Computed values

Q: What does DFT-HSE06 give for monoclinic SbNb₂VO₁₀ in Pm?
A: The computed smallest direct gap is 2.212 eV.

Task: estimate the EAM (force field) result for monoclinic Ta₃Co₈Al in C2/m (at p = 1.5 GPa).
Answer: volume 13 Å³ per atom